Computed values

* YAu3Si2 in P6/mmm: DFT-HSE06 volume 18.7 Å³ per atom
* BiInCl6 in R-3: PET-OMat-S+D3(BJ) (machine-learned potential) volume 26.5 Å³ per atom
* β-manganese monoboride, -0.75% (010) biaxial strain: DFT (LDA) density of states within about 0.2 eV of the Fermi level 0.777 states/eV per atom, spin polarisation near the Fermi level 31.19 %, largest spin moment on one atom 1.682 μB
* PbGe4O9 in C2, +3.6% uniaxial strain along [100], other dimensions held: DFT-PBEsol theoretical smallest direct gap 3.576 eV
* Ti4VN4 in I4/m: DFT-HSE06 volume 10.0 Å³ per atom
* Zr5Te4 in I4/m: DFT-r2SCAN density of states within about 0.2 eV of the Fermi level 0.584 states/eV per atom
* TiTaMoIr in F-43m: DFT-HSE06 elastic constant C44 104.6 GPa, Poisson's ratio (Hill average) 0.284, longitudinal speed of sound in a polycrystal 5.605 km/s, transverse speed of sound in a polycrystal 3.077 km/s, elastic Debye temperature 409.4 K
* CaLaPt2Si4 in Amm2: DFT-PBEsol lowest optical phonon at the zone centre (negative if imaginary) 90.75 cm⁻¹